DFT results

transition-state theory on HSE06-D3(BJ)//r2SCAN+rVV10 predicts that MoOCl4 adsorbed on a full inhibitor layer of aniline (bound by aniline + OH* → C6H6N* + H2O; 4.5 per nm²), less one molecule per cell, on amorphous Al2O3 with 7.2 OH/nm² (1.11 nm² slab cell, gas phase at 10 Pa) (remark: not checked against measurements; one patch of a glass that a learned potential made; the slab has a lower form; with estimated vibrations) has a common logarithm of the fraction of sites occupied by the intact molecule at equilibrium at 400 °C, disregarding reactions of -3.0.

r2SCAN meta-GGA gives interstitial silver in alpha-quartz SiO2 (spin magnetic moments of 1 and 0 μB in charge states +2 and +1, respectively) (remark: one charge would lose its carrier to a band; such energies were too low in their lab check) a vertical emission energy for radiative capture of an electron by the defect in charge state +2 of 6.04 eV and an optical ionization energy (vertical) for hole detrapping from charge +2 of 0.57 eV.

r2SCAN+rVV10 gives the etch step *CoCl + *Cl → CoCl2(g) (the Co is an adatom, and takes Cl from the terrace) on Co(0001) with 7.1 Cl/nm² on the terrace (0.84 nm² surface cell) (remark: not checked against measurements; the product is barely a minimum) a reverse activation energy from the adsorbed products of 0.00 eV.

GGA-PBEsol gives Hf on Mo's site at the 1/2⟨111⟩ 71° mixed dislocation in Mo (Im-3m) (Burgers vector 1/2⟨111⟩, line along ⟨111⟩, glide plane (110), one defect per 8.1 Å of line) (remark: the same calculation in r2SCAN missed its lab check in other metals) a defect–dislocation binding energy, positive for attraction of 0.59 eV.

r2SCAN+rVV10 gives the reaction Ga* + F* + CH4(g) → Ga(CH3)* + HF(g) at a top Ga atom (originally bonded to 6 F) on GaF3(01-12) at its sixfold site (2.01 nm² cell) (remark: not checked against measurements; a state may be metastable) a ΔE of ligand uptake of 0.88 eV.

LAK predicts that the Al_Hf substitutional defect in the TiN(001)/m-HfO2(010)/TiN(001) heterostructure (distance to the outermost electrode plane 3.3 Å, interface 1, in HfO2 (monoclinic), coordination 7 O, sheet density 9.4×10¹³ cm⁻²) (remark: one site in one model; only its sign was checked against measurements) has a change in n-type Schottky barrier height, ΔSBH_n (positive with rising EWF) of 0.08 eV.

rev-vdW-DF2 predicts that EtCpH adsorbed on Si-terminated IrSi(011) (axes b < a < c) (EtCpH: 1-ethylcyclopentadiene) has a change in zero-point vibrational energy (ZPVE) upon adsorption of 0.05 eV, an adsorbate net charge from Bader charge analysis of -1.11 e, an adsorbate-induced work function change, one adsorbate per 1.57 nm² of -0.42 eV and a largest harmonic frequency of the adsorbed species of 3088 cm^-1.

r2SCAN meta-GGA predicts that ZrB2 (P6/mmm) (AlB2 structure, sheared on the (10-10) plane in the [-12-10] direction, all other stresses zero) has an ε⊥ (normal to the slip plane) at shear strain γ = 19.2% of 2.1 % and an ε⊥ (normal to the slip plane) at shear strain γ = 21% of 2.6 %.

ωB97M-V//ωB97X-D3(BJ) gives the gas-phase dissociation Ru(EtCp)(CO)⁻ → Ru(EtCp)⁻ + CO (remark: not checked against measurements; a ground state's spin is unsure) an energy change on dissociation at 0 K of 2.90 eV.

HSE06 hybrid DFT predicts that an Al atom (bonded to 3 O at 1.70 to 1.86 Å and 1 As at 2.45 Å; 1.3 Å into the amorphous Al2O3 from the interface) in a stack of Al2O3 on (110)-oriented In0.5Ga0.5As (remark: one small model of the interface; the alloy is an ordered stand-in) has an IAO partial charge on Al in the ground state of 1.17 e.

HSE06 ΔSCF on r2SCAN geometries gives the O atom (of those within 4 Å) whose 1s level changes most at an O vacancy holding one H (charge +1) in amorphous In-Ga-Zn oxide (In:Ga:Zn = 1:4:1) (remark: not checked against measurements; a learned potential made the glass; without the cell's charged background, about 0.2 eV higher per unit of positive charge; some sites include a lasting rearrangement of the glass) a mean O 1s core-level binding-energy shift over 6 sites (relative to the O mean in the defect-free film) of 0.43 eV, an O 1s BE shift vs. the defect-free film's O mean (lowest of 6 sites) of -0.29 eV and an O 1s chemical shift with respect to the average O 1s binding energy in the defect-free film, highest of 6 sites of 1.04 eV.

LAK on r2SCAN geometries gives an O atom (bonded to 2 Ga and 1 Zn; 2.73 Å from the defect) at an O vacancy (charge 0; the missing O was bonded to 2 Ga and 1 Zn; nearest metals Ga at 1.3 Å, Ga at 1.3 Å, Zn at 3.0 Å, Zn at 3.0 Å and Zn at 3.5 Å) in amorphous In-Ga-Zn oxide (In:Ga:Zn = 1:3:6) (remark: such values missed their lab check; a learned potential made the glass; includes a lasting rearrangement of the glass) a ¹⁷O QCC (C_Q) of 5.22 MHz.

transition-state theory on r2SCAN+rVV10 gives the reaction Hf-O + H2O → Hf-OH + H-O of one molecule with one Hf-O bond in a-Hf2Si2O5N2 (attack on Hf bonded to 3 O and 2 N, at one 2.02 Å bond chosen for a low-energy TS, the leaving O linking 3 Hf with angles of 122° and 133° to that bond) (remark: not checked against measurements; a learned potential made the glass; other bonds change too; the search is unsure in glasses with a metal; the attacked bond doesn't fully break; no tunnelling or back reaction) a log10 of the rate constant in s⁻¹ from the pre-reaction complex at 400 °C of 7.4, a log₁₀ of the pseudo-first-order rate constant per bond in s⁻¹, in equilibrium with gas at 1 bar and 400 °C of 7.4, a log10 of the rate constant in s⁻¹ from the pre-reaction complex at 900 °C of 9.9 and a log₁₀ of the pseudo-first-order rate constant per bond in s⁻¹, in equilibrium with gas at 1 bar and 900 °C of 9.2.

GGA-PBEsol gives nitrogen atoms inserted at random interstitial positions in AlNi (Pm-3m) (concentration of 2.8 per 100 host sites) a r.m.s. atomic displacement √⟨u²⟩ relative to the lattice sites of 0.12 Å, a largest principal strain against the perfect crystal at equal volume (in any cell, uncertain by up to 2 points) of 0.7 %, an average number of aluminum atoms coordinating an interstitial of 4 and an average number of nickel atoms coordinating an interstitial of 2.

r2SCAN-D4//ωB97X-D3(BJ) gives gaseous AlHCl2 (name: dichlorohydridoaluminium) (remark: this method's mean absolute error is over its lab check's limit) a vertical ionization energy of 11.26 eV.

binary-encounter-Bethe (BEB) theory on Hartree-Fock orbitals with an ωB97M-V threshold gives gaseous Ta(NEt)I3 (name: (ethylimido)triiodotantalum) (remark: not checked against measurements; Hartree-Fock's electronic state may differ from DFT's) a σ_ion (total, electron impact, 10 eV) of 0.361 Å², a σ_ion (total, electron impact, 12 eV) of 2.04 Å², a σ_ion (total, electron impact, 15 eV) of 6.38 Å², a σ_ion (total, electron impact, 20 eV) of 12.9 Å², a σ_ion (total, electron impact, 30 eV) of 20.6 Å² and a σ_ion (total, electron impact, 50 eV) of 25.7 Å².

r2SCAN meta-GGA predicts that an In atom (bonded to 5 O; to 6 O without the defect; 3.04 Å from the defect) at an O vacancy (charge +2; the missing O was bonded to 2 In, 1 Ga and 1 Zn; nearest metals Ga at 2.2 Å, Zn at 2.4 Å, In at 2.4 Å, In at 3.0 Å and Zn at 3.4 Å) in amorphous InGaZnO4 (remark: not checked against measurements; a learned potential made the glass; without the cell's charged background, about 0.2 eV higher per unit of positive charge; with the core hole its sign may differ) has an In 1s XPS binding energy shift (initial-state approximation) referenced to the mean of all In sites in the defect-free film of 0.13 eV and a change in the atom's initial-state In 1s binding energy on introducing the defect of 0.21 eV.

optB88-vdW//rev-vdW-DF2 predicts that the reaction Mo((CH3)3CN)(N(CH3)2)2* → Mo(N(CH3)2)2* + (CH3)3CN* on Si-terminated hexagonal MoSi2(10-11) (remark: this method puts whole depositions too far uphill) has an energy change of the surface reaction, each species adsorbed on its own of -0.87 eV.

HSE06 (partly with r2SCAN force constants) + T-matrix and Boltzmann transport gives substitutional lead in c-Si (uncharged) (remark: the same calculation in r2SCAN missed its lab check) a n_defect for a 10% reduction in κL at room temperature of 1.3e+18 cm⁻³ and a n_defect for a 50% reduction in κL at room temperature of 4.3e+19 cm⁻³.

one-shot HSE06 on r2SCAN+rVV10 orbitals and geometries predicts that a free-standing (-101) film of 8 cation layers cut from monoclinic (P21/c) HfO2 (with 1 HF taken up on each face per 35 Å² cell) (remark: not checked against measurements; sensitive to the arrangement of H) has a Δ(E_vac − E_VBM) relative to the bare film (bulk VBM, mean of the two faces) of 0.63 eV.

LAK on r2SCAN geometries gives a Ga atom (bonded to 4 O at 1.87 to 1.92 Å) in amorphous phase of In-Ga-Zn-O with 1:2:1 cation stoichiometry (melt-quench model no. 4, without defects) (remark: such values missed their lab check; a learned potential made the glass) a ⁷¹Ga NMR quadrupolar coupling parameter C_Q of -11.9 MHz.

HSE06-D3(BJ)//r2SCAN+rVV10 gives the ligand transfer F* + SiCl4 → Cl* + SiFCl3, which hands Cl to a top Zn atom (originally bonded to 4 F and 1 O; already with 1 Cl in place of as many F) on fluorinated wurtzite ZnO(10-10) with 11.9 F/nm² (1.34 nm² surface cell) (remark: r2SCAN+rVV10 missed its lab check on barriers; the surface is metastable, as it has a lower form) an Ea from the adsorbed state of 0.60 eV, a transition-state energy vs. reactants at infinite separation of 0.03 eV, a reverse activation energy from the adsorbed products of 1.55 eV and an overall energy barrier, desorption included (largest energy rise from any state to any later state) of 0.60 eV.

ωB97M-V//PBE0-D3(BJ) predicts that gaseous Ni(dmap)2 (dmap: 1-dimethylamino-2-propoxo) (remark: a ground state's spin is unsure) has a ground-state spin multiplicity of 1.

GGA-PBEsol predicts that a 5-atom In cluster on Ru(0001) (unreacted with the surface) (remark: the same calculation in r2SCAN+rVV10 missed its lab check; a larger cell may hold a lower, longer shape; the heaped form may be barely stable, or a saddle) has an energy of the heaped or upright form less the flat-lying form of 0.85 eV.

r2SCAN meta-GGA gives cleavage along the (112) plane of WSi2 (I4/mmm) (C11b-type structure, split across a 0.67 Å interlayer gap, exposing silicon on each face) a tensile stress across the cleavage plane when rigidly opened by 1.05 Å of 36.4 GPa, a tensile stress across the cleavage plane when rigidly opened by 1.4 Å of 20.4 GPa, a tensile stress across the cleavage plane when rigidly opened by 1.9 Å of 7.16 GPa, a tensile stress across the cleavage plane when rigidly opened by 2.6 Å of 2.35 GPa and a tensile stress across the cleavage plane when rigidly opened by 3.6 Å of 0.76 GPa.

CCSD(T)//ωB97X-D3(BJ) gives the gas-phase dissociative ionization e⁻ + ScCl2(SMe) → ScCl2⁺ + SMe + 2 e⁻ (remark: not checked against measurements) a thermochemical reaction threshold ΔE(0 K) of 10.94 eV.

HSE06 (relaxed in HSE06) predicts that self-trapped holes (a peroxide at charge +2) in amorphous In-Ga-Zn oxide (In:Ga:Zn = 1:1:2) (on atoms within a few Å of an O site at the top of the valence band, originally bonded to Zn at 1.95 Å, Zn at 2.02 Å, In at 2.12 Å, In at 2.35 Å) (remark: a learned potential made the glass; not checked against measurements, and a related check on crystals missed; one site in one model) has an effective Hubbard correlation energy U of the defect of -1.20 eV.

HSE06 on r2SCAN geometries gives a Ga atom (neighbours O at 1.93, 1.97, 1.98 and 2.00 Å; H at 1.62 Å; nearest metal Ga at 2.99 Å; 1.62 Å from the defect) at an O vacancy holding one H (charge -1; as H on metal; the missing O was bonded to 3 Ga; nearest metals Ga at 1.6 Å, In at 1.8 Å, Ga at 2.1 Å, Ga at 3.1 Å and Ga at 3.4 Å) in amorphous In-Ga oxide (In:Ga = 1:5) (remark: such values missed their lab check; a learned potential made the glass; metals trap two of the electrons, and in HSE06 such forms are almost never as stable as charge +1) a ⁷¹Ga NMR quadrupolar coupling parameter C_Q of -9.0 MHz and a quadrupolar asymmetry parameter ηQ of 0.42.

LAK ΔSCF on r2SCAN geometries gives an O atom (neighbours Ga at 1.81 Å (which has 4 O), Ga at 1.83 Å (4 O), In at 2.41 Å (5 O); 3.91 Å from the defect) at an O vacancy holding two H (charge 0; as two H on metals; the missing O was bonded to 2 In, 1 Ga and 1 Zn; nearest metals In at 1.8 Å, Ga at 2.1 Å, Zn at 2.4 Å, In at 2.4 Å and In at 3.4 Å) in amorphous phase of In-Ga-Zn-O with 2:3:1 cation stoichiometry (remark: not checked against measurements; a learned potential made the glass) an O 1s chemical shift in binding energy, referenced to the average of all O sites in the defect-free film of 0.07 eV.

rev-vdW-DF2 gives MeNH2 adsorbed on bare Ir(111) (0.98 intact molecules per nm²) a min. d(N–Ir), adsorbate N to surface Ir of 2.16 Å.

CCSD(T)//ωB97X-D3(BJ) gives the gas-phase dissociative ionization e⁻ + SiMe3(NEt2) → SiMe3 + NEt2⁺ (rearranged) + 2 e⁻ (remark: not checked against measurements) a thermochemical reaction threshold ΔE(0 K) of 9.22 eV.

a collision-limit estimate on CCSD(T)//PBE0-D3(BJ) gives the gas-phase reaction YCl3(NH2Me) → YCl3 + MeNH2 (remark: not checked against measurements) an upper bound on log10(k∞/s⁻¹) at 200 °C of 0.2, an upper bound on log10(k∞/s⁻¹) at 300 °C of 3.3 and an upper bound on log10(k∞/s⁻¹) at 400 °C of 5.4.